Simulation summary

| crystal | case | method | remark | ΔE_seg for the most stable segregation site, bulk W substitutional reference (negative = attractive) [eV] |
|---|---|---|---|---|
| W Σ7 (321)[-111] symmetric tilt GB (bcc) containing P | one solute atom per 0.94 nm² | DFT (PBEsol) | the same calculation in r2SCAN missed its lab check | -2.24 |